Simulation summary

We ran r²SCAN+D4 on an ultrathin sheet of GaIn3Se3S (Cm) (2 layers) (remark: doubtful) and found that its ionization potential is 5.77 eV.
We ran DFT-PBEsol on ordered Al0.75Ga0.25As (P-43m) and found that its cell volume per atom is 22.9 Å^3/atom.
We ran DFT-r2SCAN on eta-Ni3Ti and found that its DOS near E_F (about ±0.4 eV) is 0.261 states/eV per atom.
We ran DFT-PBEsol on a (100)-oriented surface of intermetallic Ag3Sn (Pmmn) (7.2 Å film) and found that its work function is 4.51 eV.
We ran DFT-PBE on a (100)-oriented surface of intermetallic Bi2Pd (I4/mmm) (6.7 Å film) and found that its work function is 4.18 eV.
We ran HSE06@PBE on Zn2Cd2S3Se (Pm) and found that its theoretical widest band gap in the vicinity of the Fermi level is 2.199 eV and its theoretical HOMO-LUMO gap is 2.199 eV.
When a neutral Mg vacancy (8-fold site) in Sr3Zr3Mg2 (P-4m2) (32-atom cell) is calculated with DFT-PBE, the DOS near E_F (about ±0.4 eV) is 1.451 states/eV per atom.
We ran DFT-HSE06 on a Ni dopant on a Zn site (Ni_Zn) (site 1 of 4) in ordered Mg0.5Zn0.5O (Cm) (25% Ni) and found that its M_tot per cell is 2 μ_B and its maximum local spin moment is 1.744 μ_B.